Simulation summary

| Compound | System | Theory | Remark | Result |
|---|---|---|---|---|
| an O vacancy with added N near the interface of amorphous Al2O3 on amorphous InGaZnO4 | 2.5 Å into the amorphous InGaZnO4 from interface 2 | HSE06 | one site in one model | integrated spin density in charge state -1 0.00 Bohr magnetons; shortest bond distance from the N atom, to a neighbouring Ga, charge state -1 1.888 angstrom; IAO charge on the nitrogen atom (q = -1) -1.11 e |
| Ag_S in free-standing monolayer 2H-MoS2 | - | HSE06 | such sites, shapes and spins missed their lab check | μ_spin, net, at charge -1 2 Bohr magnetons; nearest-neighbor distance of the Ag atom (to Mo) in the -1 charge state 2.85 angstrom; Bader (QTAIM) charge of the Ag atom, q = -1 0.16 e |
| an O vacancy with added N near the interface of amorphous Al2O3 on amorphous In3GaZn2O8 | 5.2 Å into the amorphous Al2O3 from interface 1 | HSE06 | one site in one model | integrated spin density in charge state 0 1 Bohr magnetons; shortest bond distance from the N atom, to a neighbouring Al, charge state 0 1.872 angstrom; IAO charge on the nitrogen atom (q = 0) -0.77 e; max. Hirshfeld spin per atom (N, q = 0) 0.71 Bohr magnetons |
| Ga dangling bond (backed by three N) with added O near the interface of SiO2 on the polar faces of GaN | Ga-face GaN(0001)/SiO2, interface no. 1, 0.6 Å on the GaN side | HSE06 | one site in one model; the passivant also bonds to other atoms | integrated spin density in charge state +1 0.00 Bohr magnetons; shortest bond distance from the O atom, to a neighbouring N, charge state +1 1.493 angstrom; IAO charge on the oxygen atom (q = +1) -0.50 e |
| Hf_In + H near the interface of amorphous HfO2 on amorphous In2O3 | in the amorphous In2O3, 3.0 Å away from interface 1 | HSE06 | one site in one model | integrated spin density in charge state +3 1 Bohr magnetons; max. Hirshfeld spin per atom (O, q = +3) 0.56 Bohr magnetons |
| Si DB (three C back bonds) with the DB atom replaced by P near the interface of SiO2 on the (0001) and (000-1) faces of 4H-SiC | depth 0.8 Å in the 4H-SiC, SiO2 on Si-face (0001), interface 1 | HSE06 | one site in one model | integrated spin density in charge state +1 1 Bohr magnetons; shortest bond distance from the P atom, to a neighbouring C, charge state +1 1.804 angstrom; IAO charge on the phosphorus atom (q = +1) 0.97 e; max. Hirshfeld spin per atom (P, q = +1) 0.51 Bohr magnetons |
| O vacancy near the interface of m-HfO2(001) on a-SiO2 | site in the amorphous SiO2 film, 3.4 Å off interface 1, CN = 2 (Si) | HSE06 | one site in one model | integrated spin density in charge state +2 0.00 Bohr magnetons; shortest Si···Si separation across the vacancy, charge state +2 5.83 angstrom |
| substitutional defect (OH)_Se in an unsupported 2H-WSe2 monolayer | - | HSE06 | such sites, shapes and spins missed their lab check | μ_spin, net, at charge +1 0.0 Bohr magnetons; μ_spin, net, at charge 0 1 Bohr magnetons; μ_spin, net, at charge -1 0.0 Bohr magnetons |
| a Si dangling bond (backed by three O) near the interface of SiO2 on Si(001) (model 4) | 3.8 Å into the amorphous SiO2 from interface 1 | HSE06 | one site in one model | integrated spin density in charge state 0 1 Bohr magnetons; shortest bond distance from the Si atom, to a neighbouring O, charge state 0 1.637 angstrom; IAO charge on the silicon atom (q = 0) 1.40 e; max. Hirshfeld spin per atom (Si, q = 0) 0.70 Bohr magnetons |
| Hf substitutional at the Se site of freestanding single-layer 1T-HfSe2 | - | HSE06 | the same atoms are lower as another defect; such sites, shapes and spins missed their lab check | μ_spin, net, at charge +2 0.0 Bohr magnetons; μ_spin, net, at charge +1 1 Bohr magnetons; μ_spin, net, at charge -1 1 Bohr magnetons; μ_spin, net, at charge -2 0.0 Bohr magnetons |
| interstitial H near the a-Al2O3/a-InGa3Zn2O8 interface | 2.6 Å from interface 1 in a-Al2O3, bonded to 1 O for q = +1 and to 1 Al for q = -1 | HSE06 | one site in one model | integrated spin density in charge state -1 0.00 Bohr magnetons; shortest bond distance from the H atom, to a neighbouring Al, charge state -1 1.609 angstrom; IAO charge on the hydrogen atom (q = -1) -0.27 e |
| an O vacancy with added H near the interface of amorphous HfO2 on monolayer WSe2 | 2.0 Å into the amorphous HfO2 from interface 1 | HSE06+D3(BJ) | one site in one model; the passivant doesn't stay bonded at the defect | integrated spin density in charge state +3 0.00 Bohr magnetons; shortest bond distance from the H atom, to a neighbouring O, charge state +3 0.964 angstrom; IAO charge on the hydrogen atom (q = +3) 0.39 e |
| near-interfacial V_O defect with one H atom added, a-SiO2 on a-InGaZnO4, model #2 | in the amorphous SiO2, 5.7 Å away from interface 2 | HSE06 | one site in one model; the passivant doesn't stay bonded at the defect; its depth differs with its charge | integrated spin density in charge state +3 0.00 Bohr magnetons; shortest bond distance from the H atom, to a neighbouring O, charge state +3 0.970 angstrom; IAO charge on the hydrogen atom (q = +3) 0.41 e |
| vacant O site near the boundary between non-crystalline Al2O3 and non-crystalline InGaZn4O7 | 0.2 Å from interface 1 in a-Al2O3, coordinated by 1 Al, 1 Ga and 2 Zn | HSE06 | one site in one model | integrated spin density in charge state 0 0.00 Bohr magnetons; shortest Zn···Zn separation across the vacancy, charge state 0 2.60 angstrom |
| single S adatom on a freestanding 1T-PtS2 monolayer | - | HSE06 | such sites, shapes and spins missed their lab check | μ_spin, net, at charge +1 1 Bohr magnetons; μ_spin, net, at charge 0 0.0 Bohr magnetons; μ_spin, net, at charge -1 1 Bohr magnetons |
| Ga vacancy near the interface of Al2O3 on GaN(0001) | 4.2-Å depth in GaN relative to interface 2, (000-1) (N-polar) GaN face adjoining Al2O3, bonded to 4 N atoms | HSE06 | one site in one model | integrated spin density in charge state 0 3 Bohr magnetons; shortest N···N separation across the vacancy, charge state 0 3.36 angstrom; max. Hirshfeld spin per atom (N, q = 0) 0.72 Bohr magnetons |
| undercoordinated Si atom with two Si neighbours and one O neighbour near the interface of an Al-doped HfO2/SiO2 stack on Si(001) | interface 4 (lower Si(001) face in contact with SiO2), 0.5 Å into the Si | HSE06 | one site in one model | integrated spin density in charge state +1 0.00 Bohr magnetons; shortest bond distance from the Si atom, to a neighbouring O, charge state +1 1.604 angstrom; IAO charge on the silicon atom (q = +1) 0.85 e |
| Ni interstitial within a freestanding 1T-PtSe2 monolayer | - | HSE06 | such sites, shapes and spins missed their lab check | μ_spin, net, at charge +1 3 Bohr magnetons; nearest-neighbor distance of the Ni atom (to Se) in the +1 charge state 2.39 angstrom; Bader (QTAIM) charge of the Ni atom, q = +1 0.74 e; μ_spin, net, at charge 0 2 Bohr magnetons; nearest-neighbor distance of the Ni atom (to Se) in the 0 charge state 2.39 angstrom; Bader (QTAIM) charge of the Ni atom, q = 0 0.73 e |
| an N vacancy near the interface of Si2N2O on Si(001) | 3.2 Å into the amorphous Si2N2O from interface 2, at a site bonded to 3 Si | HSE06 | one site in one model | integrated spin density in charge state -1 0.00 Bohr magnetons; shortest Si···Si separation across the vacancy, charge state -1 2.29 angstrom |
| one NO molecule on free-standing pristine hexagonal bilayer SiO2 | in its well within the opening | RPBE-D3(0) on r2SCAN+rVV10 geometries | - | net spin magnetic moment μ_s 1 Bohr magnetons |
| O vacancy with added H and F near the interface of amorphous Al2O3 on bixbyite In2O3(001) | in the amorphous Al2O3, 0.1 Å away from interface 1 | HSE06 | one site in one model | integrated spin density in charge state +2 0.00 Bohr magnetons |
| an O vacancy near the interface of amorphous HfO2 on amorphous In3GaZn2O8 | 1.6 Å into the amorphous In3GaZn2O8 from interface 2, at a site bonded to 1 Hf + 2 In + 1 Zn | HSE06 | one site in one model | integrated spin density in charge state +2 0.00 Bohr magnetons; shortest Zn–In separation across the vacancy, charge state +2 3.34 angstrom |
| vacant O site near the boundary between non-crystalline HfO2 and non-crystalline Al2O3 | site in the amorphous HfO2 film, 5.2 Å off interface 2, CN = 4 (Hf) | HSE06 | one site in one model | integrated spin density in charge state -2 2 Bohr magnetons; shortest Hf···Hf separation across the vacancy, charge state -2 3.11 angstrom; max. Hirshfeld spin per atom (Hf, q = -2) 0.53 Bohr magnetons |
| free-standing graphene with a six-atom hole (one ring) whose 6 rim atoms are replaced by O | in a periodic sheet of 66 atoms | r2SCAN+rVV10 | - | net spin magnetic moment μ_s 0.00 Bohr magnetons; radius of the widest straight channel through the sheet (to the nuclei) 2.82 Å; out-of-plane buckling 0.00 Å; largest displacement of an atom as the defect relaxes 0.04 Å |